Computed values

formula  symmetry  system  functional  result
La2Pd4As3P  No. 38  -  r2SCAN meta-GGA  heat of formation -1.02 eV per atom
TaPbS2  No. 194  neutral missing sulfur atom (VS), 32-atom cell, from the pure elements  PET-OMat-S (machine-learned potential)  defect formation energy 3.30 eV
ordered Hf0.25Zr0.75O2  No. 115  neutral missing oxygen atom (VO) (site 4 of 4), 48-atom cell  DFT (PBEsol)  max. displacement of host atoms 0.089 angstrom
CoP (100)  No. 62  10.0 Å film  r2SCAN meta-GGA  calculated Eg 0.00 eV